First-principles data

According to HSE06, neutral antisite Al on the Pt sublattice in Mo₃Co₂PtAl₂ (Pm) (32-atom host supercell, chemical potentials taken from the elemental phases) (remark: doubtful: it includes the strain energy of another functional's geometry) has a formation enthalpy of -4.77 eV.
According to r²SCAN, a neutral N vacancy (next to 6 Hf) in ScHf3N4 (Pm-3m) (32-atom cell, from the pure elements) (remark: doubtful) has a formation enthalpy of 3.81 eV.
At the r²SCAN+SOC level, a neutral Pd-site vacancy in BaPdGe₂ (R3̄m) (52-atom host supercell, chemical potentials taken from the elemental phases) (remark: doubtful: it includes the strain energy of another functional's geometry) shows a formation enthalpy of 1.85 eV.
According to HSE06, a neutral Cr-site vacancy (3-fold site) in Cr₅B₂Ge (I4/mcm) (32-atom host supercell, chemical potentials taken from the elemental phases) (remark: doubtful: it includes the strain energy of another functional's geometry) has a formation enthalpy of 0.35 eV.
According to HSE06, a neutral Rh-site vacancy (site 2 of 2) in Rh₂PtAl (I4̄m2) (32-atom host supercell, chemical potentials taken from the elemental phases) (remark: doubtful: it includes the strain energy of another functional's geometry) has a formation enthalpy of 0.65 eV.
At the HSE06 level, a neutral Al-site vacancy (11-fold site) in Ir₂CoAl₄ (R3̄m) (28-atom host supercell, chemical potentials taken from the elemental phases) (remark: doubtful: it includes the strain energy of another functional's geometry) shows a formation enthalpy of 3.91 eV.
According to AM05, a neutral Ni-site vacancy in ScNi₂Si (P6₃/mmc) (32-atom host supercell, chemical potentials taken from the elemental phases) (remark: doubtful: it includes the strain energy of another functional's geometry) has a formation enthalpy of 1.68 eV.
At the r²SCAN level, a neutral O-site vacancy in cubic CuCr₂O₄ (28-atom host supercell, chemical potentials taken from the elemental phases) shows a formation enthalpy of 4.54 eV.